First-principles data

Q: What does r²SCAN+rVV10 give for an α-In2Se3-type monolayer of In2Se3 (at -1% biaxial strain, in a form with sixfold metals and the middle anion centred (AbCaB), on the polar form's lattice) (remark: not checked against measurements)?
A: The total-energy difference E − E(polar) is 49.43 meV per 5-atom cell.

Q: What does LDA give for an α-In2Se3-type monolayer of Ga2Se3 (in a form that is polar, but stacked as AbBaC, on the polar form's lattice) (remark: not checked against measurements; the gap closes away from the polar form, so it's sensitive to the k-mesh)?
A: The total-energy difference E − E(polar) is 13.03 meV per 5-atom cell.